Calculated properties

Calculations on cubic PdNiIn2(110) (Fm-3m, no. 225) (film thickness 4.5 Å) with r2SCAN meta-GGA yield an electronic DOS in a window of about ±0.2 eV centered on the Fermi energy of 0.734 states/eV per atom.
Calculations on trigonal MnFe2Ni (P3m1, no. 156) with MS0 yield an electronic DOS in a window of about ±0.2 eV centered on the Fermi energy of 0.843 states/eV per atom, a mean magnitude of the group velocity on the Fermi surface of 3.067 10⁵ m/s, a spin polarisation in the vicinity of the Fermi level of -60.24 % and a largest single-site spin moment (m_max) of 3.610 μB.
With HSE06 hybrid DFT, we obtain for orthorhombic Ru3GaAl2(010) (Cmmm, no. 65) (film thickness 19.0 Å) an electronic DOS in a window of about ±0.2 eV centered on the Fermi energy of 0.639 states/eV per atom.
Calculations on the (11-20) surface of Hf4Sb2AsP (P-3m1) (5.7 Å film) with r2SCAN meta-GGA yield an electronic DOS in a window of about ±0.2 eV centered on the Fermi energy of 0.346 states/eV per atom.